First-principles data

## Ta2CdN4 (space group #227)
DD-r2SCANH with spin-orbit coupling results
DD-r2SCANH minimum direct gap minus fundamental gap: 0.00 eV

## primitive tetragonal Rh4HoB4
r²SCAN results
mean atomic volume: 11.6 Å3/atom

## Sn3In8Zn3N14 (space group #4)
Meep, on r2SCAN+rVV10 with the gap of HSE06 results
extinction ratio of the wire-grid polariser at a wavelength of 193 nm: 51.4 dB

## CaGeSBr (space group #164)
r2SCAN+rVV10 results
calculated density: 3.46 g/cm^3
formation energy with respect to competing phases: 23 meV atom⁻¹
cohesive energy of the solid: 4.25 eV/atom

## Ag4Li2Te3 (space group #14)
r2SCAN+D4 with the gap of HSE06, with independent particles results
extinction coefficient k of the film at 248 nm: 2.11
film n at 248 nm: 2.14

## AgCs2(1 0 -2) slab (space group #11)
r²SCAN results
workfunction: 1.90 eV

## RhPO4 (space group Imma)
r²SCAN results
modulus of rigidity: 73 GPa
Young's modulus E: 183 GPa

## Ga2CaP2 (space group #10)
HSE results
calculated band gap: 1.26 eV